First-principles data

harmonic transition-state theory on r2SCAN+rVV10//rev-vdW-DF2 gives the reaction Ni(dmap)* + H* → Ni* + Hdmap* on Al-terminated Ni2Al3(10-11) (Hdmap: 1-dimethylamino-2-propanol, dmap: 1-dimethylamino-2-propoxide) (remark: the same calculation in rev-vdW-DF2 missed its lab check on barriers; the saddle is only one stage's, and another may be higher; DFT didn't follow the whole path) a base-10 logarithm of the per-site forward rate constant in s⁻¹ at 200 °C and unit coverages of -10.7, a base-10 logarithm of the per-site forward rate constant in s⁻¹ at 300 °C and unit coverages of -6.5, a base-10 logarithm of the per-site forward rate constant in s⁻¹ at 400 °C and unit coverages of -3.5 and a lg(k$_{rev}$/s⁻¹) at 300 °C, site-normalised, unit coverages of 13.1. harmonic transition-state theory on RPBE//rev-vdW-DF2 gives the reaction CH3C(CH2)CH3* → CH3C(CH)CH3* + H* on Al-terminated D023-ZrAl3(110) a log10 k$_{f}$(200 °C) in s⁻¹ of -2.0, a log10 k$_{f}$(300 °C) in s⁻¹ of 0.6, a log10 k$_{f}$(400 °C) in s⁻¹ of 2.5, a lg(k$_{rev}$/s⁻¹) at 300 °C, site-normalised, unit coverages of -1.2 and a log10 of the fraction of gas-phase collisions with the surface that lead to reaction at 300 °C of -16.5.